Crystal & Case & Theory & Remark & Carbon–host closest-approach distance [angstrom] & Number of nearest neighbours of C \\
\hline
excess carbon atom in a-WN & energetically preferred site, mean of the cells & r2SCAN & a most stable site has a host atom moved to another place, and a lower one may have been missed; a learned potential made the glass & 2.03 & 5.3 \\